YNiP (P6$_{3}$/mmc), (10-14) face, NiP termination above 2 Y | r²SCAN | tensile surface stress averaged over directions: 0.7 N/m
Ru$_{2}$MnAl (Fm-3m), (1 1 0) face, Ru$_{2}$MnAl termination above Ru$_{2}$MnAl | r²SCAN | tensile surface stress averaged over directions: 1.9 N/m
ScIr$_{3}$Si$_{7}$ (R-3c), (0001) face, a half-occupied layer of Sc termination above 3 Si | r²SCAN | tensile surface stress averaged over directions: 0.5 N/m
beta′-AgZn (Pm-3m), (111) surface, ending in half a plane of Ag over Zn | r²SCAN | tensile surface stress averaged over directions: 1.2 N/m
Pt$_{5}$SnSi (P4/mmm), (1 1 2) face, 2 Pt termination above PtSnSi | r²SCAN | tensile surface stress averaged over directions: 3.4 N/m
SrMg$_{3}$Ga (P2$_{1}$/m), (1 0 0) face, Mg termination above Sr | r²SCAN | tensile surface stress averaged over directions: 0.1 N/m
SnSO$_{4}$ (Pnma), (1 0 1) face, a half-occupied layer of Sn termination above 2 O | r²SCAN+rVV10 | tensile surface stress averaged over directions: -0.2 N/m
LaRh2Ge2 (I4/mmm), (001) surface, ending in half a plane of La over Ge | r²SCAN | tensile surface stress averaged over directions: 0.7 N/m
LaNi3In6 (Pmmn), (010) surface, ending in Ni over half a plane of In, half a plane of In and LaNiIn2 | r²SCAN | tensile surface stress averaged over directions: 0.9 N/m
PbTiO3 (P21/m), (011) surface, ending in Pb over O | r²SCAN | tensile surface stress averaged over directions: 0.3 N/m
CoPdP (P4/nmm), (001) surface, ending in Pd over P | r²SCAN | tensile surface stress averaged over directions: 2.8 N/m
FeCo$_{3}$Al$_{2}$ (P4/mmm), (1 0 0) face, a half-occupied layer of Co termination above FeAl$_{2}$ | r²SCAN | tensile surface stress averaged over directions: 1.9 N/m
Zn$_{3}$Sb$_{2}$ (C2/m), (1 1 0) face, Sb termination above Zn | r²SCAN+rVV10 | tensile surface stress averaged over directions: 0.4 N/m
Tb4Fe3B6 (C2/m), (001) surface, ending in half a plane of Fe over 2 Tb | r²SCAN | tensile surface stress averaged over directions: 0.6 N/m
In3Se2S2 (C2/m), (100) surface, ending in S over In | r²SCAN+rVV10 | tensile surface stress averaged over directions: 0.7 N/m
GdRu$_{2}$Ge$_{2}$ (I4/mmm), (1 0 1) face, Ge termination above Ru | r²SCAN | tensile surface stress averaged over directions: 1.7 N/m
K$_{2}$NaMoF$_{6}$ (Fm-3m), (1 0 0) face, a half-occupied layer of K$_{2}$F$_{2}$ termination above NaMoF$_{4}$ | r²SCAN+U | tensile surface stress averaged over directions: 0.1 N/m
BaAgSb (P6$_{3}$/mmc), (10-11) face, a half-occupied layer of Ba termination above Ag | r²SCAN+rVV10 | tensile surface stress averaged over directions: 0.0 N/m
CaAl2Si2-type BaMg$_{2}$As$_{2}$, (10-10) face, a half-occupied layer of Ba termination above MgAs | r²SCAN+rVV10 | tensile surface stress averaged over directions: -0.2 N/m
TeSe (I4/mmm), (1 1 2) face, TeSe termination above TeSe | r²SCAN+rVV10 | tensile surface stress averaged over directions: 0.3 N/m
Na$_{2}$CN$_{2}$ (C2/m), (0 0 1) face, Na termination above N | r²SCAN | tensile surface stress averaged over directions: 0.8 N/m
Ca10Si6F (I-42m), (001) surface, ending in half a plane of Si2F over 2 Ca | r²SCAN | tensile surface stress averaged over directions: -0.6 N/m
wurtz-stannite Cu$_{2}$ZnSiS$_{4}$, (1 1 0) face, ZnS termination above CuS | r²SCAN | tensile surface stress averaged over directions: -0.2 N/m
YScCu (Pnma), (1 0 1) face, YCu termination above Y | r²SCAN | tensile surface stress averaged over directions: 1.3 N/m
CsTaB$_{2}$O$_{6}$ (Pmn2$_{1}$), (1 1 0) face, BO$_{2}$ termination above 2 O | r²SCAN | tensile surface stress averaged over directions: -0.5 N/m
Na$_{2}$MgPb (P6$_{3}$/mmc), (10-10) face, a half-occupied layer of Mg termination above Na$_{2}$Pb | r²SCAN | tensile surface stress averaged over directions: 0.4 N/m
fluorite-type CuAl$_{2}$ (Fm-3m), (1 1 0) face, CuAl$_{2}$ termination above CuAl$_{2}$ | r²SCAN | tensile surface stress averaged over directions: 1.0 N/m
SrCd2As2 (P-3m1), (10-11) surface, ending in Cd over As | r²SCAN+rVV10 | tensile surface stress averaged over directions: 0.4 N/m
YNiAl (P-62m), (10-10) surface, ending in Y over Ni | r²SCAN | tensile surface stress averaged over directions: 0.6 N/m
Ca$_{2}$NbN$_{3}$ (C2/c), (2 0 -1) face, N termination above Ca$_{2}$NbN | r²SCAN | tensile surface stress averaged over directions: 1.6 N/m
Ti$_{3}$AuH$_{3}$ (Pm-3n), (1 1 0) face, a half-occupied layer of Au termination above TiH | r²SCAN | tensile surface stress averaged over directions: 1.6 N/m
Sr$_{2}$SeS (P4/mmm), (1 0 0) face, a half-occupied layer of SrS termination above SrSe | r²SCAN+rVV10 | tensile surface stress averaged over directions: 0.4 N/m